Computed values

Formula  Symmetry  Method  Longitudinal acoustic velocity (polycrystalline average) [km/s]  v<sub>t</sub> (polycrystal) [km/s]  Debye temperature from elastic wave velocities [K]
triclinic Ge<sub>2</sub>SSe<sub>7</sub>SiSn  No. 1  PBEsol  2.687  1.563  171.9